Computed values

With r2SCAN+rVV10, we obtain for monoclinic Pt3SnBi5 (P2/m, no. 10) a formation enthalpy of -0.30 eV/atom.

With r2SCAN+rVV10, we obtain for SrInP (P4/nmm) a formation enthalpy of -0.88 eV/atom.

Calculations on orthorhombic Ag2InSbS4 (Pmn2_1, no. 31) with r2SCAN+rVV10 yield a formation enthalpy of -0.34 eV/atom.

With r2SCAN, we obtain for Y7Sn3C2 (I4/mmm) a formation enthalpy of -0.81 eV/atom.